PBEsol on HSE06 geometries predicts that Cr on Al's site in wurtzite AlN (P63mc) (charge -1, spin 2, about C3v symmetry, nucleus: Al with 4 N at 1.83 to 1.91 Å, 3.12 Å from the atom with the most spin, mean of 6 alike) has a quadrupole coupling eQVzz/h of ²⁷Al of -4.76 MHz and a net spin on the atom (in its Voronoi cell) of 0.027 electrons.

r²SCAN on HSE06 geometries gives the (La_Al + La_Al) complex in alpha-Al2O3 (charge -1, spin 1/2, about C1 symmetry, nucleus: Al with 6 O at 1.81 to 1.99 Å, 3.86 Å from the atom with the most spin) a quadrupole coupling eQVzz/h of ²⁷Al of -5.20 MHz and a net spin on the atom (in its Voronoi cell) of 0.009 electrons.